DFT results

Task: estimate the HSE result for a Ca_Hf-Ti_Hf pair in monoclinic HfO2 (charge -1, spin 1/2, about C1 symmetry, nucleus: O with 3 Hf at 2.15 to 2.18 Å and 1 O at 2.16 Å, with the most spin) (remark: this charge is never the stable one).
Answer: principal ¹⁷O hyperfine value (smallest in size) 20.9 MHz, principal ¹⁷O hyperfine value (middle in size) 22.0 MHz, principal ¹⁷O hyperfine value (largest in size) -255 MHz and core-polarization part of the isotropic ¹⁷O hyperfine coupling 79.1 MHz

Task: estimate the HSE result for a La_Zr-Ti_Zr pair in monoclinic ZrO2 (charge 0, spin 1/2, about C1 symmetry, nucleus: O with 3 Zr at 2.06 to 2.14 Å, 2.68 Å from the atom with the most spin) (remark: a lower, rearranged state exists).
Answer: principal ¹⁷O hyperfine value (smallest in size) -1.11 MHz, principal ¹⁷O hyperfine value (middle in size) -1.29 MHz, principal ¹⁷O hyperfine value (largest in size) -15.0 MHz and core-polarization part of the isotropic ¹⁷O hyperfine coupling 3.67 MHz

Q: What does HSE give for a Ca_Al-F_O pair in alpha-Al2O3 (charge +2, spin 1, about C1 symmetry, nucleus: O with 4 Al at 1.88 to 2.15 Å and 1 O at 2.13 Å, with the most spin)?
A: The principal ¹⁷O hyperfine value (smallest in size) is 10.6 MHz, the principal ¹⁷O hyperfine value (middle in size) is 10.7 MHz, the principal ¹⁷O hyperfine value (largest in size) is -109 MHz and the core-polarization part of the isotropic ¹⁷O hyperfine coupling is 33.5 MHz.